Calculated properties

compound	system	functional	remark	result
clean Mo(110)	Mo(CO)6 adsorbed on a full inhibitor layer of 1-octanethiol (bound by OctSH → C8H17S* + ½ H2; 5.9 per nm²), 1.54 nm² cell	rev-vdW-DF2//r2SCAN+rVV10	not checked against measurements	molecular adsorption energy (negative if bound) -0.31 eV
InGaZnO<sub>4</sub> (amorphous, low density, 4.75 g/cm³)	O atom (bonded to 2 In and 1 Ga; 3.30 Å from the defect) at an O vacancy holding two H (charge +2; as one H on metal and a hydroxyl; the missing O was bonded to 2 In, 1 Ga and 1 Zn; nearest metals Ga at 1.9 Å, In at 2.2 Å, In at 2.6 Å, Zn at 2.6 Å and Zn at 3.5 Å)	DFT-r2SCAN	not checked against measurements; a learned potential made the glass; without the cell's charged background, about 0.2 eV higher per unit of positive charge; with the core hole its sign may differ	initial-state O 1s binding-energy shift (relative to its element's mean in the defect-free film) -0.35 eV; initial-state O 1s binding-energy shift (relative to the same atom without the defect) 0.10 eV
SiMe3F adsorbed on TiN(111), with a full layer of NH in the places of the next N	coverage 1.08 per nm², intact	vdW-DF2	not checked against measurements; an idealized termination	adsorption energy (negative if bound) -0.40 eV
isolated H⁰–Kr⁰ atom pair	lowest electronic state found, relative to the separate atoms	scalar-relativistic ωB97M-V	not checked against measurements	interaction energy (2 Å apart) 0.565 eV; interaction energy (2.2 Å apart) 0.344 eV; interaction energy (2.4 Å apart) 0.212 eV; interaction energy (2.6 Å apart) 0.132 eV
AlH(CH<sub>3</sub>)<sub>2</sub> dissociation into AlH(CH<sub>3</sub>) and CH<sub>3</sub> on the Al-terminated (110) surface of γ-TiAl	-	rev-vdW-DF2	this method puts whole depositions too far uphill	reaction energy (each species adsorbed separately) 0.09 eV
a free-standing (010) film of 6 cation layers cut from polar orthorhombic (Pca21) HfO2	polar axis c, with 2 HF taken up on each face per 26 Å² cell	HSE06 on r2SCAN+rVV10 geometries	not checked against measurements	surface energy (mean of both faces, relative to the crystal and free HF at 0 K) -0.80 J/m²; energy relative to the bulk monoclinic (P21/c) phase and free HF at 0 K -145.7 meV per cation; energy of the crystal that it was cut from relative to the bulk monoclinic (P21/c) phase 72.4 meV per cation; energy change from the bare film (per HF taken up, negative if favorable) -2.238 eV
gaseous AlCl(NMe2)	name: chloro(dimethylamido)aluminium	r2SCAN-D4//ωB97X-D3(BJ)	not checked against measurements	vertical ionization energy 8.19 eV; adiabatic ionization energy 7.24 eV; vertical electron affinity 1.08 eV; adiabatic electron affinity 1.56 eV; anion vertical detachment energy 1.97 eV
an isolated pair of neutral Be and Rb atoms	lowest electronic state found, relative to the separate atoms	scalar-relativistic LDA	not checked against measurements	interaction energy (0.35 Å apart) 928.6 eV; interaction energy (0.4 Å apart) 671.4 eV; interaction energy (0.45 Å apart) 491.7 eV; interaction energy (0.5 Å apart) 366.9 eV; interaction energy (0.6 Å apart) 217.4 eV; interaction energy (0.7 Å apart) 138.9 eV